Computed values

Formula & Symmetry & Case & Method & Remark & Result \\
\hline
ScAsS4 & #82 & - & r²SCAN & - & hole effective mass (harmonic mean over directions) 1.774 m_0 \\
Ge3As2P & #12 & freestanding sheet, 1L & r2SCAN+D3(BJ) & - & hole effective mass (harmonic mean over directions) 1.327 m_0 \\
Cs2Cu2Cd2SeS3 & #8 & - & GGA-PBEsol & doubtful & hole effective mass (harmonic mean over directions) 1.202 m_0 \\
SnSi2GeSe8 & #5 & - & GGA-PBEsol & - & hole effective mass (harmonic mean over directions) 0.481 m_0; G_Hill 11.50 GPa; Hill-averaged Young's modulus 28.58 GPa; maximum phonon frequency at Γ (simulation cell) 446.9 cm^-1; mixing enthalpy with respect to C2 SnGe3Se8 and C2 SnSi3Se8 -5.241 meV atom⁻¹; Poisson's ratio νH in the Hill approximation 0.243 \\
BiSbSe2Te & P21/m & - & TM & doubtful & hole effective mass (harmonic mean over directions) 0.660 m_0 \\
francium sodium aluminum chloride (Fr2NaAlCl6) & #225 & - & GGA-PBEsol & doubtful & hole effective mass (harmonic mean over directions) 1.862 m_0 \\
Hf2Zr2SnS10 & C2/m & - & rVV10 & - & hole effective mass (harmonic mean over directions) 0.679 m_0; G_Hill 22.05 GPa; Hill-averaged Young's modulus 55.34 GPa; Poisson's ratio νH in the Hill approximation 0.255 \\
In7GaSe5S3 & Pm & sheet, 1 layer & r2SCAN+D3(BJ) & - & hole effective mass (harmonic mean over directions) 4.207 m_0 \\
Mo2S3Te & #12 & - & DFT-LDA & - & hole effective mass (harmonic mean over directions) 1.138 m_0 \\
K2Cd2F2BrCl3 & Pm & - & PBEsol+D3 & doubtful & hole effective mass (harmonic mean over directions) 1.367 m_0 \\
Ca4Bi4O8IBr3 & Cm & - & GGA-PBEsol & - & hole effective mass (harmonic mean over directions) 1.785 m_0; mixing enthalpy with respect to Cmcm CaBiO2I and Cmcm CaBiO2Br 2.913 meV atom⁻¹ \\
vanadium aluminum oxide (VAlO3) & #11 & - & r²SCAN & not the ground state; doubtful & hole effective mass (harmonic mean over directions) 2.899 m_0 \\
barium magnesium fluoride (Ba2MgF6) & #139 & - & GGA-PBEsol & doubtful & hole effective mass (harmonic mean over directions) 2.350 m_0 \\
copper sulfate (CuSO4) & #11 & - & r2SCAN+D3(BJ) & not the ground state; doubtful & hole effective mass (harmonic mean over directions) 2.917 m_0 \\
K2HfHF5 & #38 & - & TASK & doubtful & hole effective mass (harmonic mean over directions) 9.108 m_0 \\
Rb2SnBr2Cl4 & #139 & - & rev-vdW-DF2 & doubtful & hole effective mass (harmonic mean over directions) 1.230 m_0 \\
CaPbBi2As2O12 & #5 & - & MS-PBEl & - & hole effective mass (harmonic mean over directions) 0.823 m_0 \\
Na3LiTi4Ir4Sn4 & P-43m & - & GGA-PBEsol & doubtful & hole effective mass (harmonic mean over directions) 0.746 m_0 \\
bismuth indium sulfide (BiIn3S6) & #11 & - & r²SCAN & - & hole effective mass (harmonic mean over directions) 3.372 m_0 \\
Ca3SiO4Br2 & P-1 & - & r²SCAN & doubtful & hole effective mass (harmonic mean over directions) 3.631 m_0 \\
Pb3SSeTe & P21/m & - & r²SCAN & - & hole effective mass (harmonic mean over directions) 0.465 m_0 \\
LuAlH4F2 & #139 & - & r²SCAN & doubtful & hole effective mass (harmonic mean over directions) 0.699 m_0 \\
indium fluoride (In2F3) & #12 & - & GGA-PBEsol & - & hole effective mass (harmonic mean over directions) 0.780 m_0; G_Hill 15.58 GPa; Hill-averaged Young's modulus 40.81 GPa; Poisson's ratio νH in the Hill approximation 0.310; longitudinal sound speed in the polycrystalline material 3.266 km s⁻¹ \\
calcium pyrovanadate (Ca2V2O7) & #12 & - & r²SCAN & doubtful & hole effective mass (harmonic mean over directions) 3.784 m_0 \\
Mg8N4H3F & #166 & - & r²SCAN & doubtful & hole effective mass (harmonic mean over directions) 0.991 m_0 \\
AgZnCdAlS4 & I-4 & - & r²SCAN & doubtful & hole effective mass (harmonic mean over directions) 0.705 m_0 \\
titanium manganese oxide (TiMn2O6) & #162 & - & PBEsol+U & not the ground state & hole effective mass (harmonic mean over directions) 1.333 m_0; maximum spin magnetic moment on a single atom 2.837 μ_B \\
magnesium cadmium zinc telluride (MgCd2ZnTe4) & #8 & - & HSE & - & hole effective mass (harmonic mean over directions) 0.309 m_0 \\
Sr4Sb2O & #107 & - & MS2 & - & hole effective mass (harmonic mean over directions) 0.316 m_0 \\
HfZr3Sn2S4Se8 & Cm & - & rev-vdW-DF2 & doubtful: the gap is so narrow that the bands may be inverted & hole effective mass (harmonic mean over directions) 0.268 m_0 \\
Rb2PdH2 & I4/mmm & - & GGA-PBEsol & - & hole effective mass (harmonic mean over directions) 1.918 m_0; G_Hill 8.28 GPa; Hill-averaged Young's modulus 21.24 GPa; C11 29.30 GPa; C12 13.77 GPa \\
Li2MnTeO6 & #5 & - & OFR2 & - & hole effective mass (harmonic mean over directions) 3.627 m_0; maximum spin magnetic moment on a single atom 2.667 μ_B \\